Computed values

| crystal | space group | theory | undoped Seebeck coefficient (600 K) [μV/K] | undoped Seebeck coefficient (900 K) [μV/K] |
|---|---|---|---|---|
| Cu2InAlTe4 | I-42m | HSE06 + SOC | -346 | -233 |